DFT results

interstitial O near the interface of amorphous HfO2 on amorphous In3GaZn2O8 (2.8 Å into the amorphous HfO2 from interface 1, bonded to 3 Hf + 1 O at charge +2, bonded to 3 Hf at charge -2) was studied in DFT-r2SCAN (remark: one site in one model; shallow levels aren't counted; includes a wider rearrangement of the stack; the defect moves or rebonds away from this site), where its stable charge state q at EF = EV (amorphous In₃GaZn₂O₈) equals 0.00 e and its equilibrium charge state at EF = EC in a-In₃GaZn₂O₈ equals -2 e.